First-principles data

| Crystal | Symmetry | Case | Method | Remark | Result |
|---|---|---|---|---|---|
| PbZn7In16O32 | P-43m | - | r2SCANh | - | magnetic moment 0.00 Bohr magnetons per atom |
| PdGe32Si31 | P-43m | (100) surface | r2SCAN | - | surface formation energy 1.23 J/m2 |
| La17Sc6SbO36 | P1 | (001) surface | PBEsol | may be polar | surface formation energy 1.11 J/m2 |
| Al2CrF9 | P-3m1 | - | r2SCAN+U | - | formation energy from the elements -3.58 eV/atom |
| rock-salt InSe | Fm-3m | - | r2SCAN | - | magnetic moment 0.00 Bohr magnetons per atom |
| orthorhombic MgSiN2 | Pna21 | gap: HSE06 | the Bethe-Salpeter equation (on r2SCAN's bands) | - | S1 exciton binding energy (BSE) 0.366 eV; energy of the first bright exciton relative to the lowest singlet exciton 130 meV; energy of the first non-dark singlet exciton relative to the lowest singlet 130 meV |
| Ti3N (11-26) surface | R-3c | - | r2SCAN | - | electron work function 3.32 eV |
| LuIn2 | Cmmm | - | r2SCAN+rVV10 | - | calculated density 9.47 g cm⁻³; formation energy ΔEcp relative to the most competing phases -14 meV per atom; cohesive energy of the solid 3.79 eV/atom; electronic density of states at the Fermi level N(EF) 0.39 per eV per atom |
| YPt2Au3 | Imm2 | - | r2SCAN | - | calculated density 15.95 g cm⁻³; formation energy ΔEcp relative to the most competing phases 7 meV per atom; cohesive energy of the solid 4.94 eV/atom; electronic density of states at the Fermi level N(EF) 0.26 per eV per atom |
| Ta3Te2 | I4/mmm | - | r2SCAN+D4 | - | magnetic moment 0.00 Bohr magnetons per atom |
| Sr4Al6O13 | I-43m | - | r2SCAN | - | mean atomic volume 16.2 Å^3/atom |
| CaNb15N16 | Fmm2 | Ca at infinite dilution | r2SCAN | - | enthalpy of solution of the dopant -0.75 eV; E_sol(dopant) at the solubility limit 1.15 eV; ΔV per solute atom 3.8 Å^3; dopant–vacancy binding energy 0.41 eV |
| Li2Ta4O11 | R-3c | - | r2SCAN | - | calculated density 7.43 g cm⁻³; formation energy ΔEcp relative to the most competing phases 31 meV per atom; cohesive energy of the solid 6.88 eV/atom |
| Pb15CrTe16 | Im-3m | - | HSE06 | - | maximum local magnetic moment 4.01 Bohr magnetons; Js 0.04 T |
| CsAuTe2Se | C2/c | - | HSE06 | - | theoretical Eg^dir 1.39 eV |
| Cu6MnWSe8 | F-43m | - | r2SCAN+rVV10 | - | formation energy from the elements -0.35 eV/atom |